Calculated properties

[LAK on r²SCAN geometries] low-density amorphous InGaZnO4 (5.24 g/cm³), O atom (bonded to 1 In and 2 Ga; 3.04 Å from the defect) at interstitial H (charge -1; as H on metal; nearest metals In at 1.8 Å, In at 1.9 Å, Zn at 2.6 Å, Ga at 2.8 Å and In at 3.4 Å) (remark: such values missed their lab check; a learned potential made the glass; usually not the lowest form at this charge; includes a lasting rearrangement of the glass): quadrupole coupling C_Q of ¹⁷O = 4.45 MHz
[PBEsol on r²SCAN+rVV10 geometries] T-phase (P42/nmc) Hf0.5Zr0.5O2 (112) film with 8 layers of metal ions and vacuum on both sides, indices based on a 3.6 × 3.6 × 5.2 Å unit cell, alternating Hf/Zr layers, 3 NH substituted for O per 37 Å² on each side (remark: not checked against measurements; sensitive to the arrangement of H): magnitude of the difference between its faces' vacuum levels = 0.01 eV